DFT results

Formula	Space group	Theory	Result
stannite AZTS	-	PBE	calculated E_gap 0.21 eV
orthorhombic O8Ti3V	Cmmm, #65	PBEsol	maximum distance from V to its first-shell neighbors 1.939 angstrom